| formula | case | functional | remark | result |
|---|---|---|---|---|
| clean α-Al2O3(0001) | surface O atom (bonded to 3 Al, and to Al of the adsorbate; 0.1 Å below the adsorbate-free surface's top heavy atom) beside intact adsorbed AlEt3, surface coverage 0.73 nm⁻² | HSE06 ΔSCF on r2SCAN+rVV10 geometries | its lab check passed, but had no case like this; at best metastable, as a reacted form is lower | O 1s binding energy (referenced to the vacuum level of the adsorbate-free surface, calibrated to one measured line) 536.14 eV; binding energy offset of the oxygen 1s photoemission peak from the substrate's own peak 0.91 eV |
| amorphous HfO2 between Ru(0001) electrodes | O atom (bonded to 4 Hf at 2.11 to 2.27 Å; 3.3 Å into the amorphous HfO2 from the electrode's outer plane) in a stack | LAK ΔSCF on r2SCAN geometries | atoms' shifts narrowly missed their lab check; one small model of the interface; the stack has a lower, rebuilt form; the oxide's binding energies are probably too high | O 1s core-electron binding energy (CEBE) from the Fermi level, with one-line calibration to experiment 530.37 eV |